PBE0-D3(BJ)//ωB97X-D3(BJ) gives gaseous MoOF2 (name: difluorooxomolybdenum) (remark: the singlet is spin-contaminated, so the true gap is probably about twice this) a singlet–triplet electronic energy gap (E$_S$ − E$_T$) of 0.29 eV.